{"compound": "a-InGaZnO4 (low density, 5.53 g/cc)", "system": "9 O atoms (those within 4 Å of the defect) at interstitial H (charge -1; as H on metal; nearest metals Zn at 1.7 Å, Zn at 1.7 Å, Ga at 3.3 Å, Zn at 3.5 Å and In at 3.7 Å)", "method": "r²SCAN", "remark": "not checked against measurements; a learned potential made the glass; usually not the lowest form at this charge; without the cell's charged background, about 0.2 eV higher per unit of positive charge", "mean O 1s ΔBE (initial state, same atoms, defective minus defect-free) [eV]": -0.19}
{"compound": "amorphous indium gallium zinc oxide with an atomic ratio of In:Ga:Zn = 5:1:3", "system": "11 O atoms (those within 4 Å of the defect) at an O vacancy (charge 0; the missing O was bonded to 2 In, 1 Ga and 1 Zn; nearest metals Ga at 1.7 Å, Zn at 1.7 Å, In at 2.5 Å, In at 3.0 Å and Ga at 3.5 Å)", "method": "r²SCAN", "remark": "not checked against measurements; a learned potential made the glass", "mean O 1s ΔBE (initial state, same atoms, defective minus defect-free) [eV]": -0.15}
{"compound": "amorphous indium gallium zinc oxide with an atomic ratio of In:Ga:Zn = 2:1:1", "system": "11 O atoms (those within 4 Å of the defect) at an O vacancy (charge 0; the missing O was bonded to 2 Ga and 1 Zn; nearest metals Ga at 1.4 Å, Ga at 1.5 Å, Zn at 2.1 Å, Ga at 2.8 Å and Ga at 3.7 Å)", "method": "r²SCAN", "remark": "not checked against measurements; a learned potential made the glass", "mean O 1s ΔBE (initial state, same atoms, defective minus defect-free) [eV]": 0.00}
{"compound": "amorphous indium gallium zinc oxide with an atomic ratio of In:Ga:Zn = 2:2:1", "system": "11 non-hydroxyl O atoms (those within 4 Å of the defect) at interstitial H (charge -1; as a hydroxyl; nearest metals Ga at 2.3 Å, In at 2.5 Å, In at 2.7 Å, In at 2.9 Å and Zn at 3.2 Å)", "method": "r²SCAN", "remark": "not checked against measurements; a learned potential made the glass; metals trap two of the electrons, and in HSE06 such forms are almost never as stable as charge +1; without the cell's charged background, about 0.2 eV higher per unit of positive charge", "mean O 1s ΔBE (initial state, same atoms, defective minus defect-free) [eV]": -0.06}
{"compound": "(111)Si/SiO2 structure", "system": "model's 84 O atoms bonded to two Si in the amorphous SiO2 in a stack", "method": "PBEsol on HSE06 geometries", "remark": "atoms' shifts narrowly missed their lab check; one small model of the interface", "average O 1s binding-energy shift in the initial-state approximation, referenced to the mean of the oxygen atoms inside the amorphous SiO2 [eV]": 0.02, "min. initial-state O 1s CLS (vs. a-SiO2 interior average) [eV]": -0.31, "maximum initial-state O 1s core-level shift relative to the mean line inside the amorphous SiO2 [eV]": 0.23}
{"compound": "a-In-Ga-O (cation ratio In:Ga = 1:1)", "system": "13 O atoms (those within 4 Å of the defect) at an O vacancy (charge +2; the missing O was bonded to 1 In and 2 Ga; nearest metals Ga at 1.7 Å, Ga at 1.8 Å, In at 2.1 Å, Ga at 3.0 Å and Ga at 3.2 Å)", "method": "r²SCAN", "remark": "not checked against measurements; a learned potential made the glass; without the cell's charged background, about 0.2 eV higher per unit of positive charge", "mean O 1s ΔBE (initial state, same atoms, defective minus defect-free) [eV]": -0.09}
{"compound": "amorphous indium gallium zinc oxide with an atomic ratio of In:Ga:Zn = 1:3:6", "system": "10 O atoms (those within 4 Å of the defect) at interstitial H (charge -1; as H on metal; nearest metals Zn at 1.6 Å, Ga at 2.4 Å, Zn at 2.8 Å, Zn at 2.9 Å and Zn at 3.0 Å)", "method": "r²SCAN", "remark": "not checked against measurements; a learned potential made the glass; usually not the lowest form at this charge; without the cell's charged background, about 0.2 eV higher per unit of positive charge", "mean O 1s ΔBE (initial state, same atoms, defective minus defect-free) [eV]": -0.02}
{"compound": "a-SiO2 on a-InGaZnO4 (model 2)", "system": "model's 2 O atoms bonded to three Zn and one In in the amorphous InGaZnO4 in a stack", "method": "PBEsol on HSE06 geometries", "remark": "atoms' shifts narrowly missed their lab check; one small model of the interface", "average O 1s binding-energy shift in the initial-state approximation, referenced to the mean of the oxygen atoms inside the amorphous InGaZnO4 [eV]": -0.23, "min. initial-state O 1s CLS (vs. a-InGaZnO4 interior average) [eV]": -0.32, "maximum initial-state O 1s core-level shift relative to the mean line inside the amorphous InGaZnO4 [eV]": -0.14}
{"compound": "amorphous Al2O3/amorphous InGaZn4O7 heterostructure", "system": "model's 2 O atoms bonded to two Al and one In in the amorphous Al2O3 in a stack", "method": "PBEsol on HSE06 geometries", "remark": "atoms' shifts narrowly missed their lab check; one small model of the interface; includes this model's interface dipole", "average O 1s binding-energy shift in the initial-state approximation, referenced to the mean of the oxygen atoms inside the amorphous InGaZn4O7 [eV]": -0.50, "min. initial-state O 1s CLS (vs. a-InGaZn4O7 interior average) [eV]": -0.77, "maximum initial-state O 1s core-level shift relative to the mean line inside the amorphous InGaZn4O7 [eV]": -0.23}
{"compound": "amorphous Ga2O3", "system": "14 non-hydroxyl O atoms (those within 4 Å of the defect) at interstitial H (charge +1; as a hydroxyl; nearest metals Ga at 2.3 Å, Ga at 2.4 Å, Ga at 2.4 Å, Ga at 2.8 Å and Ga at 3.0 Å)", "method": "r²SCAN", "remark": "not checked against measurements; a learned potential made the glass; without the cell's charged background, about 0.2 eV higher per unit of positive charge", "mean O 1s ΔBE (initial state, same atoms, defective minus defect-free) [eV]": 0.18}
{"compound": "a-In-Ga-O (cation ratio In:Ga = 3:1)", "system": "12 non-hydroxyl O atoms (those within 4 Å of the defect) at interstitial H (charge -1; as a hydroxyl; nearest metals In at 2.5 Å, In at 2.7 Å, In at 2.7 Å, In at 2.7 Å and In at 2.8 Å)", "method": "r²SCAN", "remark": "not checked against measurements; a learned potential made the glass; it may ionize in a larger cell; metals trap two of the electrons, and in HSE06 such forms are almost never as stable as charge +1; without the cell's charged background, about 0.2 eV higher per unit of positive charge", "mean O 1s ΔBE (initial state, same atoms, defective minus defect-free) [eV]": -0.05}
{"compound": "amorphous Al2O3 between W(110) electrodes with 6.2 more O per nm²", "system": "model's 3 O atoms bonded to two Al in the amorphous Al2O3 in a stack", "method": "PBEsol on r2SCAN geometries", "remark": "atoms' shifts narrowly missed their lab check; one small model of the interface; the stack has a lower, rebuilt form; the shift's zero is unsure by a few tenths of an eV", "average initial-state contribution to the O 1s binding-energy shift, measured from the mean line 3 to 5.5 Å into the amorphous Al2O3 from the metal [eV]": -1.16, "lowest O 1s binding energy shift in the initial-state approximation, relative to the average binding energy in amorphous Al2O3 at 3–5.5 Å from the metal [eV]": -1.71, "maximum O 1s initial-state CLS with respect to the average line position 3–5.5 Å from the metal in a-Al2O3 [eV]": -0.81}
{"compound": "amorphous Ga-Zn oxide (Ga:Zn = 2:1)", "system": "13 O atoms (those within 4 Å of the defect) at an O vacancy (charge 0; the missing O was bonded to 3 Ga; nearest metals Ga at 1.4 Å, Ga at 1.6 Å, Ga at 2.3 Å, Ga at 3.4 Å and Zn at 3.4 Å)", "method": "r²SCAN", "remark": "not checked against measurements; a learned potential made the glass", "mean O 1s ΔBE (initial state, same atoms, defective minus defect-free) [eV]": -0.05}
{"compound": "amorphous indium gallium zinc oxide with an atomic ratio of In:Ga:Zn = 1:1:2", "system": "11 O atoms (those within 4 Å of the defect) at an O vacancy (charge +2; the missing O was bonded to 2 Ga and 1 Zn; nearest metals Ga at 2.1 Å, Zn at 2.4 Å, Zn at 3.1 Å, Ga at 3.2 Å and Zn at 3.5 Å)", "method": "r²SCAN", "remark": "not checked against measurements; a learned potential made the glass; without the cell's charged background, about 0.2 eV higher per unit of positive charge", "mean O 1s ΔBE (initial state, same atoms, defective minus defect-free) [eV]": 0.15}
{"compound": "amorphous indium gallium zinc oxide with an atomic ratio of In:Ga:Zn = 1:3:2", "system": "13 non-hydroxyl O atoms (those within 4 Å of the defect) at interstitial H (charge +1; as a hydroxyl; nearest metals Zn at 2.4 Å, In at 2.5 Å, In at 2.8 Å, Ga at 2.9 Å and Zn at 2.9 Å)", "method": "r²SCAN", "remark": "not checked against measurements; a learned potential made the glass; without the cell's charged background, about 0.2 eV higher per unit of positive charge", "mean O 1s ΔBE (initial state, same atoms, defective minus defect-free) [eV]": 0.10}
{"compound": "amorphous indium gallium zinc oxide with an atomic ratio of In:Ga:Zn = 2:1:2", "system": "91 O atoms, quenched, defect-free, sample ID 3", "method": "r²SCAN", "remark": "not checked against measurements; a learned potential made the glass", "mean O 1s core-level binding-energy shift for the 4 sites with 1 In, 1 Ga and 1 Zn nearest neighbors (initial state, relative to the mean of all O sites) [eV]": -0.30, "mean O 1s core-level binding-energy shift for the 6 sites with 1 In, 1 Ga and 2 Zn nearest neighbors (initial state, relative to the mean of all O sites) [eV]": 0.06, "O 1s XPS binding energy shift from the all-O average (initial-state approximation, mean of the 8 sites bonded to 1 In and 3 Zn) [eV]": -0.03}
{"compound": "amorphous indium gallium zinc oxide with an atomic ratio of In:Ga:Zn = 2:1:3", "system": "90 O atoms, quenched, defect-free, sample ID 2", "method": "r²SCAN", "remark": "not checked against measurements; a learned potential made the glass", "O 1s XPS binding energy shift from the all-O average (initial-state approximation, mean of the 3 sites bonded to 1 Ga and 2 Zn) [eV]": -0.21, "O 1s XPS binding energy shift from the all-O average (initial-state approximation, mean of the 3 sites bonded to 1 Ga and 3 Zn) [eV]": 0.18, "O 1s XPS binding energy shift from the all-O average (initial-state approximation, mean of the 10 sites bonded to 2 In and 1 Ga) [eV]": -0.07, "mean O 1s core-level binding-energy shift for the 6 sites with 2 In, 1 Ga and 1 Zn nearest neighbors (initial state, relative to the mean of all O sites) [eV]": 0.21, "O 1s XPS binding energy shift from the all-O average (initial-state approximation, mean of the 3 sites bonded to 2 In and 1 Zn) [eV]": -0.40, "O 1s XPS binding energy shift from the all-O average (initial-state approximation, mean of the 14 sites bonded to 2 In and 2 Zn) [eV]": -0.08}
{"compound": "amorphous In-Zn oxide (In:Zn = 1:1)", "system": "11 O atoms (those within 4 Å of the defect) at interstitial H (charge -1; as H on metal; nearest metals Zn at 1.6 Å, In at 1.9 Å, Zn at 2.4 Å, Zn at 2.7 Å and In at 2.8 Å)", "method": "r²SCAN", "remark": "not checked against measurements; a learned potential made the glass; usually not the lowest form at this charge; without the cell's charged background, about 0.2 eV higher per unit of positive charge", "mean O 1s ΔBE (initial state, same atoms, defective minus defect-free) [eV]": -0.07}
{"compound": "amorphous In-Zn oxide (In:Zn = 1:3)", "system": "10 non-hydroxyl O atoms (those within 4 Å of the defect) at interstitial H (charge -1; as a hydroxyl; nearest metals Zn at 2.3 Å, Zn at 2.3 Å, Zn at 2.4 Å, Zn at 2.5 Å and Zn at 2.7 Å)", "method": "r²SCAN", "remark": "not checked against measurements; a learned potential made the glass; it may ionize in a larger cell; metals trap two of the electrons, and in HSE06 such forms are almost never as stable as charge +1; includes a lasting rearrangement of the glass; without the cell's charged background, about 0.2 eV higher per unit of positive charge", "mean O 1s ΔBE (initial state, same atoms, defective minus defect-free) [eV]": -0.14}
{"compound": "amorphous Al2O3 on amorphous InGaZnO4", "system": "model's 5 O atoms bonded to two In and two Zn in the amorphous InGaZnO4 in a stack", "method": "PBEsol on HSE06 geometries", "remark": "atoms' shifts narrowly missed their lab check; one small model of the interface", "average O 1s binding-energy shift in the initial-state approximation, referenced to the mean of the oxygen atoms inside the amorphous InGaZnO4 [eV]": -0.12, "min. initial-state O 1s CLS (vs. a-InGaZnO4 interior average) [eV]": -0.25, "maximum initial-state O 1s core-level shift relative to the mean line inside the amorphous InGaZnO4 [eV]": 0.09}
{"compound": "amorphous In-Ga-Zn oxide (In:Ga:Zn = 1:1:4)", "system": "12 O atoms (those within 4 Å of the defect) at an O vacancy (charge +2; the missing O was bonded to 1 In and 3 Zn; nearest metals In at 2.0 Å, Zn at 2.4 Å, Zn at 2.4 Å, Zn at 2.5 Å and Zn at 3.1 Å)", "method": "r²SCAN", "remark": "not checked against measurements; a learned potential made the glass; without the cell's charged background, about 0.2 eV higher per unit of positive charge", "mean O 1s ΔBE (initial state, same atoms, defective minus defect-free) [eV]": 0.29}
{"compound": "amorphous indium gallium zinc oxide with an atomic ratio of In:Ga:Zn = 3:1:2", "system": "12 O atoms (those within 4 Å of the defect) at interstitial H (charge -1; as H on metal; nearest metals Zn at 1.6 Å, Zn at 1.7 Å, Ga at 3.1 Å, In at 3.3 Å and In at 3.3 Å)", "method": "r²SCAN", "remark": "not checked against measurements; a learned potential made the glass; usually not the lowest form at this charge; without the cell's charged background, about 0.2 eV higher per unit of positive charge", "mean O 1s ΔBE (initial state, same atoms, defective minus defect-free) [eV]": -0.12}
{"compound": "a-Ga-Zn-O (cation ratio Ga:Zn = 1:1)", "system": "12 non-hydroxyl O atoms (those within 4 Å of the defect) at interstitial H (charge -1; as a hydroxyl; nearest metals Ga at 2.3 Å, Zn at 2.5 Å, Zn at 2.8 Å, Zn at 2.9 Å and Zn at 3.0 Å)", "method": "r²SCAN", "remark": "not checked against measurements; a learned potential made the glass; metals trap two of the electrons, and in HSE06 such forms are almost never as stable as charge +1; includes a lasting rearrangement of the glass; without the cell's charged background, about 0.2 eV higher per unit of positive charge", "mean O 1s ΔBE (initial state, same atoms, defective minus defect-free) [eV]": 0.12}